First-principles data

vdW-DF3-opt1 gives Ca₂GaZn (Fm3̄m) a lowest optical-branch frequency at the BZ center (negative for an imaginary mode) of 82.96 cm^-1.
DFT (PBEsol) gives Cu₃S₂ (R32) (fixed Pd₃S₂ cell) a lowest optical-branch frequency at the BZ center (negative for an imaginary mode) of 82.79 cm^-1.
PET-OMat-S (machine-learned potential) gives CMo₂NRu₂ (Pm) a lowest optical-branch frequency at the BZ center (negative for an imaginary mode) of 144.3 cm^-1.
PET-OMat-S (machine-learned potential) gives MnCoNiTl (F-43m) (on the lattice of MnCoNiSn) a lowest optical-branch frequency at the BZ center (negative for an imaginary mode) of 176.2 cm^-1.
MACE-MPA-0 (machine-learned potential) gives WGeSi (I4mm) a lowest optical-branch frequency at the BZ center (negative for an imaginary mode) of 151.1 cm^-1.
DFT (PBEsol) gives LiO₄PZn (I4̄) (uniaxial strain ε = -0.5% along [100]) a lowest optical-branch frequency at the BZ center (negative for an imaginary mode) of 165.6 cm^-1, an average ε_∞ of 2.751 and an isotropically averaged refractive index n(λ → ∞) of 1.659.
B3LYP+SOC gives ordered Mg₀.₅Hg₀.₅Te (P4̄m2) (biaxially strained by +1% in the (001) plane, cell otherwise fixed) a lowest optical-branch frequency at the BZ center (negative for an imaginary mode) of 37.14 cm^-1.
PET-MAD-S 1.6 (machine-learned potential) gives F₈InPd₂ (C2/m) (uniaxial strain ε = +1% along [010]) a lowest optical-branch frequency at the BZ center (negative for an imaginary mode) of 70.35 cm^-1.
rVV10 predicts that GeScTe₃ (P3̄1m) has a lowest optical-branch frequency at the BZ center (negative for an imaginary mode) of 52.37 cm^-1.
MACE-MPA-0 (machine-learned potential) predicts that In3GaNAs3 (R3m) has a lowest optical-branch frequency at the BZ center (negative for an imaginary mode) of 32.83 cm^-1.
hybrid DFT (HSE06) gives HfAg5 (P4/mmm) (-1% biaxial strain in the (001) plane) a lowest optical-branch frequency at the BZ center (negative for an imaginary mode) of 49.04 cm^-1.
PBEsol+D3 gives KLaS2 (R-3m) (+1.5% uniaxial strain along [1-100]) a lowest optical-branch frequency at the BZ center (negative for an imaginary mode) of 97.59 cm^-1.